Calculated properties

triclinic AuSe4S2Br2 (10-1) surface (space group P-1)
functional: r2SCAN+rVV10
surface energy: 0.2 J/m²

orthorhombic Ir2Hf3Y (space group Pmc21)
functional: r2SCAN
energy of formation: -0.8 eV per atom

InPS4 (space group I-4)
functional: B3LYP, of the electrons alone, at long wavelengths
birefringence: 0.063
refractive index: 2.151
measured: refractive index 2.4159 (at 643.8 nm, along c)

one-third collapsed orthorhombic Ni2SrP2 (103) surface, no spin
functional: r2SCAN
work function: 3.8 eV

orthorhombic Nb3SiTe6 (space group Pnma)
functional: r2SCAN, intrinsic part, bands filled at 300 K
remark: without its moments
spin Hall conductivity in r2SCAN with the spin along its own flow: 7 ħ/e S/cm
spin Hall conductivity in r2SCAN: -20 ħ/e S/cm

TiVFe6 (space group P4/mmm), (201) surface
functional: r2SCAN
surface energy: 2.6 J/m²

orthorhombic HfScGe4 (space group Amm2)
functional: the Boltzmann equation for a metal (on r2SCAN's electron-phonon coupling, with PBEsol's spin-orbit correction)
mean free path of electrons at 300 K in r2SCAN, with any correction for spin-orbit coupling: 10.5 nm
phonon-limited resistivity at 300 K in r2SCAN, with any correction for spin-orbit coupling: 19.42 μΩ cm
resistivity at 300 K of a square wire 8 nm wide in r2SCAN, with any correction for spin-orbit coupling: 31.1 μΩ cm
Drude lifetime of the electrons at 300 K in r2SCAN, with any correction for spin-orbit coupling: 13.0 fs
ratio of the highest to the lowest resistivity by direction: 3.09
phonon-limited resistivity at 300 K along the best direction: 14.06 μΩ cm

orthorhombic CuTi3O (space group Cmcm)
functional: r2SCAN
resistivity at 300 K of a square wire 8 nm wide in r2SCAN, with any correction for spin-orbit coupling: 53.2 μΩ cm
Drude lifetime of the electrons at 300 K in r2SCAN, with any correction for spin-orbit coupling: 6.7 fs
phonon-limited resistivity at 77 K by Ziman's formula in r2SCAN, with any correction for spin-orbit coupling: 13.38 μΩ cm
plasma energy in r2SCAN, with any correction for spin-orbit coupling: 2.86 eV
rise of the phonon-limited resistivity with temperature at 300 K in r2SCAN, with any correction for spin-orbit coupling: 0.373 % per K
ratio of the highest to the lowest resistivity by direction in r2SCAN, with any correction for spin-orbit coupling: 4.68